DFT results

## Ba<sub>4</sub>NaB<sub>3</sub>N<sub>6</sub> (space group Im-3m)
r2SCAN results
heat of formation: -1.22 eV atom⁻¹

## Pb<sub>2</sub>CGe (space group P-4m2)
PBEsol results
heat of formation: 1.00 eV atom⁻¹

## Ga<sub>4</sub>PN<sub>2</sub>Sb (space group R3m)
PBEsol results
heat of formation: -0.14 eV atom⁻¹

## BaCaCuAl (space group R3m)
PBEsol results
heat of formation: -0.11 eV atom⁻¹